## Te2Se [P63mc], sheet, 1 layer
rVV10 results
conduction-band effective mass: 0.10 m0

## VZr2NaF11 [C2/m, No. 12], O_{F} center (site 4 of 5), 1 in every 22 substituted
LC-ωPBE results
remark: doubtful
computed largest energy gap near the Fermi level: 5.034 eV

## trigonal GeSb4Te7, Ti_{Ge} center, 1 in every 4 substituted
rVV10 results
remark: doubtful: the moment doesn't fit the electron count, so bands are partly filled on this k-mesh
net magnetic moment of the simulation cell (spin only): 1.771 Bohr magnetons
maximum spin magnetic moment on a single atom: 1.165 Bohr magnetons

## Zn2MgSrGe2 [P-3m1, No. 164]
DFT (LDA) results
electronic density of states near the Fermi level (within about 0.2 eV): 0.169 states/eV per atom

## Cu2Mg2Ca3P4 [P-3m1, No. 164], neutral V_{P} center (7-fold site), 33-atom simulation cell
DFT-r2SCAN results
net magnetic moment of the simulation cell (spin only): 0.973 Bohr magnetons
maximum spin magnetic moment on a single atom: 0.031 Bohr magnetons

## RhCs2Br5 [P4/mmm, No. 123]
BEEF-vdW results
electronic density of states near the Fermi level (within about 0.4 eV): 0.963 states/eV per atom

## Cr2Ba3O8 [R-3m, No. 166], Ca_{Ba} center (6-fold site), 1 in every 6 substituted
DFT-r2SCAN results
near-EF spin polarization: 99.77 %
net magnetic moment of the simulation cell (spin only): 4 Bohr magnetons
maximum spin magnetic moment on a single atom: 0.806 Bohr magnetons

## Al2GaAs3 (100) surface [Cmc21, No. 36], 12.0-Å-thick slab
DFT-PBEsol results
surface energy: 0.7 J/m²